DFT results

The (02-21) surface of Zr2IrAl3 (space group R-3m) was studied in DFT (r2SCAN), where its surface energy equals 1.88 J/m².
A (211)-oriented surface of Na2BaSiS4 (space group I-42m) was studied in DFT (r2SCAN), where its surface energy equals 0.51 J/m².
Within DFT (r2SCAN), a (211)-oriented surface of Bi12ZrO20 sillenite is found to have a surface energy of 0.53 J/m².
Within DFT (r2SCAN), the (11-20) surface of Ca3AsP2 (space group P-62m) is found to have a surface energy of 0.80 J/m².
The (100) surface of half-Heusler ScAuSn (space group F-43m) was studied in DFT (r2SCAN), where its surface energy equals 1.34 J/m².
The (0001) surface of HfMn3 (space group P3m1) was studied in DFT (r2SCAN), where its surface energy equals 2.00 J/m².
A (10-12)-oriented surface of ZnHfN2 (space group P3m1) was studied in DFT (r2SCAN), where its surface energy equals 1.52 J/m².
A (110)-oriented surface of Ti2PdCu2 (space group P4/nmm) was studied in DFT (r2SCAN), where its surface energy equals 1.83 J/m².
Within DFT (r2SCAN), a (110)-oriented surface of Bi2O2S (bismuth oxysulfide) (space group Pnnm) (remark: perhaps lowered by a distortion) is found to have a surface energy of 0.56 J/m².
Within r²SCAN+U, a (001)-oriented surface of Ni2O(SO4) (space group C2/m) is found to have a surface energy of 0.46 J/m².
A (10-2)-oriented surface of CsHSeO4 (cesium hydrogen selenate) (space group P21/c) was studied in DFT (r2SCAN), where its surface energy equals 0.16 J/m².
A (221)-oriented surface of Ti6PtSb (space group Pm-3) was studied in DFT (r2SCAN), where its surface energy equals 2.06 J/m².